Simulation summary

## α-quartz SiO2 (P3221), Sc on Si's site, net spin 1 μB at charge 0 and 0 μB at charge -1
HISS results
remark: such values missed their lab check
E(q = 0, Req of q = -1) − E(q = 0, Req of q = 0): 1.34 eV
electron–phonon coupling strength (Huang–Rhys factor) in charge state 0, from the geometry of charge state -1: 33
ħω_eff, charge state q = 0, along the 0/-1 configuration coordinate: 33 meV
E(q = -1, Req of q = 0) − E(q = -1, Req of q = -1): 1.74 eV
electron–phonon coupling strength (Huang–Rhys factor) in charge state -1, from the geometry of charge state 0: 35
ħω_eff, charge state q = -1, along the 0/-1 configuration coordinate: 43 meV